Computed values

We ran harmonic transition-state theory on RPBE//rev-vdW-DF2 on the reaction Cu(C2H5)* → Cu(C2H4)* + H* on Cu(111) (remark: the barrier may be too low, as DFT didn't follow the whole path) and found that its log₁₀ of the forward rate constant kf (s⁻¹) at 200 °C is 3.8, its log₁₀ of the forward rate constant kf (s⁻¹) at 300 °C is 5.3, its log₁₀ of the forward rate constant kf (s⁻¹) at 400 °C is 6.4 and its lg(k_rev/s⁻¹) at 300 °C, site-normalised, unit coverages is 4.0.
We ran ωB97M-V//r2SCAN+rVV10 on the reaction Zn* + pyridine(g) → Zn(py)* (py = pyridine) at a top Zn atom (originally bonded to 4 Cl) on δ-ZnCl₂ (100) slab (1.82 nm² cell) (remark: not checked against measurements) and found that its reaction energy of ligand uptake is -0.90 eV.
When an In atom (neighbours O at 2.10, 2.16, 2.16, 2.27 and 2.36 Å; H at 1.84 Å; nearest metal Ga at 2.85 Å; 1.84 Å from the defect) at an O vacancy holding two H (charge 0; as two H on metals; the missing O was bonded to 3 In and 1 Zn; nearest metals Zn at 2.1 Å, In at 2.2 Å, In at 2.3 Å, In at 2.5 Å and Zn at 3.1 Å) in amorphous In-Ga-Zn-O (In:Ga:Zn = 4:2:3) is calculated with HSE06 ΔSCF on r2SCAN geometries (remark: not checked against measurements; a learned potential made the glass), the ΔBE(In 3d) relative to the In mean in the defect-free film is 0.12 eV.
We ran RPBE//rev-vdW-DF2 on the dissociation of SiH₃OC(CF₃)(CHC(CF₃)(O))* into hfac* and SiH₃* on the Rh(111) surface (hfac: hexafluoroacetylacetonate) (remark: it probably has a faster way to split; only an estimate, as no saddle converged; a reactant or product has no intact minimum) and found that its apparent activation barrier, referenced to the gas-phase reactant is 0.46 eV.
We ran rev-vdW-DF2//r2SCAN+rVV10 on the reaction Be (adatom) + In (top layer) → Be (top layer) + In (adatom) (an adatom's exchange into the top layer) on clean (101̄0) face of InN (1.61 nm² cell) (remark: not checked against measurements; a carrier lies partly on the slab's underside) and found that its reaction energy (ΔE_rxn) is -1.57 eV.
We ran scalar-relativistic r2SCAN on an isolated pair of neutral Mg and Pb atoms (lowest electronic state found, positive if the Pb end is positive) and found that its dipole moment function μ(R) at R = 0.25 Å is -4.58 D, its dipole moment function μ(R) at R = 0.3 Å is -4.09 D, its dipole moment function μ(R) at R = 0.35 Å is -1.91 D, its dipole moment function μ(R) at R = 0.4 Å is -0.61 D, its dipole moment function μ(R) at R = 0.45 Å is 0.51 D and its dipole moment function μ(R) at R = 0.5 Å is 1.55 D.
We ran harmonic transition-state theory on r2SCAN+rVV10//rev-vdW-DF2 on the splitting of surface-bound Ta(NH)I into surface-bound TaI and NH on the nitrogen-terminated (101̄1) face of the epsilon phase of TaN (remark: the same calculation in rev-vdW-DF2 missed its lab check on barriers; the saddle has no imaginary mode on a rigid slab) and found that its log₁₀ of the forward rate constant kf (s⁻¹) at 200 °C is 3.0, its log₁₀ of the forward rate constant kf (s⁻¹) at 300 °C is 4.6, its log₁₀ of the forward rate constant kf (s⁻¹) at 400 °C is 5.8 and its lg(k_rev/s⁻¹) at 300 °C, site-normalised, unit coverages is 7.7.
We ran r2SCAN+rVV10 on tetragonal (P42/nmc) Hf0.5Zr0.5O2 with Ga on 12.5% of the cation sites and compensating vacancies on 3.12% of the O sites (clamped to the polar phase's (001) plane at 0% biaxial strain, in its own lowest orientation, one quasi-random Hf14Zr14Ga4O62 cell) (remark: the tetragonal cell is distorted, and is tetragonal only on average) and found that its density is 7.874 g/cc and its effective polar-mode frequency is 267 cm^-1.